Calculated properties

SrMn2P2 (P-3m1)
functional: r²SCAN+rVV10
maximum magnetic moment on an individual atom: 3.86 Bohr magnetons
μ0M: 0.00 T
E(lowest non-FM order) − E(FM): -383.6 meV per magnetic atom